Simulation summary

* Fe2PBr [R3m]: SevenNet-l3i5 (machine-learned potential) lowest zone-center optical phonon frequency (negative if imaginary) 91.34 cm^-1